Computed values

We ran r2SCAN+rVV10 on trigonal cadmium (Cd) in P-3m1 and found that its density is 8.68 g/cm³, its cohesive energy is 1.32 eV/atom and its states at Fermi level is 0.30 per eV per atom. When Cd (P63/mmc) is measured, the cohesive energy is 1.16 eV per atom (sublimation energy). When Cd (γ) is measured, the density is 8650 kg/m³.
We ran r2SCAN meta-GGA on tetragonal Ga5CoDy in P4/mmm and found that its density is 8.04 g/cm³, its energy above competing phases is -2 meV/atom and its states at Fermi level is 0.26 per eV per atom.
When hexagonal calcium hydroxychloride (Ca(OH)Cl) in P6_3mc is calculated with r2SCAN+rVV10, the density is 2.46 g/cm³, the energy above competing phases is -65 meV/atom and the cohesive energy is 4.58 eV/atom.
When rhombohedral AlGaF6 in R-3 is calculated with r2SCAN meta-GGA, the density is 3.94 g/cm³, the energy above competing phases is 4 meV/atom and the cohesive energy is 4.85 eV/atom.
We ran r2SCAN meta-GGA on tetragonal Co2Pr2Si2Cl in P-4m2 and found that its density is 5.63 g/cm³, its energy above competing phases is -13 meV/atom and its states at Fermi level is 0.21 per eV per atom.
When tetragonal Be2CaAs2 in I4/mmm is calculated with r2SCAN+rVV10, the density is 4.02 g/cm³ and the cohesive energy is 3.91 eV/atom.
We ran GGA-PBE on CaIr2Al2 in P4/nmm and found that its density is 8.63 g/cm³, its cohesive energy is 5.44 eV/atom and its states at Fermi level is 0.35 per eV per atom.
We ran DFT-LDA on Ba3AlSnF5 in R-3m and found that its density is 5.22 g/cm³.
When monoclinic WKCsO4 in C2/m is calculated with r2SCAN meta-GGA, the density is 4.73 g/cm³, the energy above competing phases is 22 meV/atom and the cohesive energy is 5.32 eV/atom.
When ThNi in Pnma is calculated with GGA-PBE, the density is 11.16 g/cm³, the energy above competing phases is 6 meV/atom, the cohesive energy is 5.96 eV/atom and the states at Fermi level is 0.99 per eV per atom.
When tetragonal Fe2CsP2 in I4/mmm is calculated with GGA-PBE, the density is 4.90 g/cm³, the energy above competing phases is -6 meV/atom, the cohesive energy is 4.02 eV/atom and the states at Fermi level is 0.72 per eV per atom.
We ran r2SCAN+rVV10 on cubic rubidium hexaiodotellurate and found that its density is 4.54 g/cm³, its energy above competing phases is 11 meV/atom and its cohesive energy is 2.31 eV/atom.
When Li2PbZnO4 in I-4 is calculated with r2SCAN+rVV10, the density is 6.01 g/cm³, the energy above competing phases is 43 meV/atom and the cohesive energy is 4.02 eV/atom.
We ran r2SCAN meta-GGA on AcOsSi in P4/nmm and found that its density is 10.43 g/cm³, its energy above competing phases is -27 meV/atom, its cohesive energy is 6.03 eV/atom and its states at Fermi level is 0.61 per eV per atom.
We ran GGA-PBE on cubic Pt3La in Pm-3m and found that its density is 15.82 g/cm³, its energy above competing phases is 115 meV/atom, its cohesive energy is 6.04 eV/atom and its states at Fermi level is 0.66 per eV per atom.
We ran GGA-PBE on hexagonal close-packed technetium and found that its density is 11.26 g/cm³, its energy above competing phases is 0 meV/atom, its cohesive energy is 6.91 eV/atom and its states at Fermi level is 0.96 per eV per atom. In the lab, it shows a density of 11.5 g/cm³ (hex) and a cohesive energy of 678 kJ/mol, or 7.027 eV per atom (heat of atomization).
When rhombohedral lithium hydroxide (LiOH) in R3m is calculated with r2SCAN meta-GGA, the density is 1.74 g/cm³ and the cohesive energy is 3.84 eV/atom. In the lab, LiOH (P4/nmm) shows a density of 1430 kg/m³ and a cohesive energy of 1111.1 kJ/mol (standard enthalpy of atomisation at 298 K).
When tetragonal Fe2ThSi2 in I4/mmm (without spin polarization) is calculated with GGA-PBE, the density is 8.45 g/cm³, the cohesive energy is 5.75 eV/atom and the states at Fermi level is 0.70 per eV per atom.
When cubic AcGaO3 in Pm-3m is calculated with r2SCAN meta-GGA, the density is 9.33 g/cm³ and the cohesive energy is 5.94 eV/atom.
When monoclinic GdCs5O4 in P2_1/m is calculated with r2SCAN meta-GGA, the density is 5.09 g/cm³, the energy above competing phases is -5 meV/atom and the cohesive energy is 3.68 eV/atom.
We ran r2SCAN+rVV10 on hexagonal Mo2SrN3 in P-6m2 and found that its density is 7.83 g/cm³, its energy above competing phases is 137 meV/atom, its cohesive energy is 5.45 eV/atom and its states at Fermi level is 0.17 per eV per atom.
We ran r2SCAN+rVV10 on cubic In3Ac in Pm-3m and found that its density is 8.19 g/cm³, its energy above competing phases is 74 meV/atom, its cohesive energy is 3.44 eV/atom and its states at Fermi level is 0.56 per eV per atom.
We ran r2SCAN meta-GGA on tetragonal GaPrGe in I4_1md and found that its density is 6.98 g/cm³, its energy above competing phases is -9 meV/atom and its states at Fermi level is 0.25 per eV per atom.
We ran r2SCAN meta-GGA on rhombohedral KClF6 in R-3m and found that its density is 2.73 g/cm³, its energy above competing phases is -36 meV/atom and its cohesive energy is 2.19 eV/atom.
We ran r2SCAN+rVV10 on rhombohedral BiSr2I in R-3m and found that its density is 5.27 g/cm³, its energy above competing phases is 14 meV/atom and its cohesive energy is 3.44 eV/atom.
We ran r2SCAN+rVV10 on CsSn2O2F5 in Cmmm and found that its density is 4.50 g/cm³, its energy above competing phases is 82 meV/atom and its cohesive energy is 4.34 eV/atom.
We ran GGA-PBE on trigonal Ca4BaSb3 in P-31m and found that its density is 3.81 g/cm³, its energy above competing phases is 16 meV/atom and its cohesive energy is 3.20 eV/atom.
We ran r2SCAN meta-GGA on LiHf2Os3Si3 in Amm2 and found that its density is 12.68 g/cm³, its cohesive energy is 6.52 eV/atom and its states at Fermi level is 0.186 per eV per atom.
We ran r2SCAN meta-GGA on tetragonal Au2Th2Ba in I4/mmm and found that its density is 11.09 g/cm³, its energy above competing phases is -6 meV/atom, its cohesive energy is 4.75 eV/atom and its states at Fermi level is 0.74 per eV per atom.
We ran r2SCAN meta-GGA on LaN in P3121 and found that its density is 6.78 g/cm³ and its cohesive energy is 5.88 eV/atom. In the lab, LaN (Fm-3m) shows a cohesive energy of 289 kcal/mol, or 6.27 eV per atom (six-coordinate structure). In the lab, LaN (cubic, Fm-3m) shows a density of 6.73 g/cm³ (298 K).
We ran r2SCAN meta-GGA on rhombohedral Ti2MgLi2N4 in R-3m and found that its density is 3.81 g/cm³, its energy above competing phases is 14 meV/atom and its cohesive energy is 5.09 eV/atom.
When YNbN2Cl2 in I4mm is calculated with r2SCAN+D4, the density is 3.98 g/cm³ and the energy above competing phases is 111 meV/atom.